DFT results

Compound; System; Method; Remark; Segregation energy ΔE_seg from a bulk Ru substitutional site (negative if bound) [eV]
Si at the (21-31) twin boundary in hcp Ru; substituting on the most open Ru site, one solute atom per 0.93 nm²; r2SCAN meta-GGA; this method missed its lab check; -0.56